With PET-OMat-S (machine-learned potential), we obtain for Hf3N4 [C2/m] (-2.25% biaxial strain in the (001) plane, other dimensions held) an energy relative to the unstrained cell of 20.14 meV/atom and a mean in-plane stress, positive in tension of -11.42 GPa.

With r2SCAN, we obtain for Cs2I2Na2O [I4/mmm, no. 139] a highest zone-centre vibration of the computed cell of 296.8 cm⁻¹.

With PBEsol, we obtain for GeMg2Se4 [Fd-3m, no. 227] a bulk modulus of 59 GPa.

With optPBE-vdW, we obtain for CmCo2 [Fd-3m, no. 227] (remark: not the ground state) a net magnetic moment of 2.82 μB/atom.

With r2SCAN, we obtain for Ba2O6TiZr [Fm-3m, no. 225] (-1.5% uniaxial strain parallel to [111]) an energy relative to the unstrained cell of 2.636 meV/atom and a uniaxial stress, positive in tension of -4.118 GPa.

With r2SCAN+rVV10, we obtain for Pt4SSe3 [I-42m, no. 121] a mean electron effective mass of 0.75 m_e.

Calculations on AsGa5P4 [Imm2, no. 44] with PBEsol yield a static dielectric constant of 13.2.

With revTPSS, we obtain for Al2SeSCl2 [P-1] (remark: doubtful) a mean electron effective mass of 0.48 m_e.